First-principles data

According to PBE0-D3(BJ), the gas-phase reaction Nb(OH)5 → Nb(OH)4 + OH has a Nb-O bond length to the leaving ligand in the reactant of 1.946 angstrom, a Σ(Wiberg-Mayer bond orders) to the leaving ligand of 0.85, a relaxed force constant of the cleaved bond, before cleavage of 273 N/m, a Bader charge of the leaving ligand in the reactant of -0.61 e and an electronic dissociation energy to unrelaxed fragments of 470 kJ mol⁻¹.

According to DFT (r2SCAN), an In atom (bonded to 5 O; 3.94 Å from the defect) at interstitial H (charge +1; as a hydroxyl; nearest metals Zn at 2.3 Å, Zn at 2.5 Å, Zn at 2.5 Å, In at 2.6 Å and In at 2.7 Å) in amorphous In-Ga-Zn oxide (In:Ga:Zn = 3:1:2) (remark: such values missed their lab check, which had only other elements; a learned potential made the glass) has a QCC C_Q for In-115 of 208 MHz and a η (EFG) of 0.76.

According to transition-state theory on rev-vdW-DF2//r²SCAN+rVV10, tetrakis(dimethylamido)hafnium adsorbed on a full inhibitor layer of (dimethylamino)dimethyl(octyl)silane (bound by SiMe2(nOct)(NMe2) → SiC12H28N* + ½ H2; 1.3 per nm²) on pristine Cu(111) (lateral cell area: 1.48 nm²) (remark: not checked against measurements; with estimated vibrations) has a log10 of the rate coefficient for molecular desorption in s⁻¹ at 150 °C of 12.3.

According to r²SCAN on r²SCAN+rVV10 geometries, an N atom (in C8H23HfN4; bonded to 2 C and Hf) of reacted Hf(NMe2)4 (split into C8H23HfN4 (on W) and H (on W)) on bare W(110) surface (coverage = 0.88/nm2) (remark: other products may be lower; the hole is probably overscreened in this small cell; a charge-transfer final state, so the main line may lie higher) has a final-state Bader charge of N, including the core-hole charge of -1.18 e and a Bader electrons gained by the adsorbate upon core-hole creation (overestimates the charge transfer) of 0.73.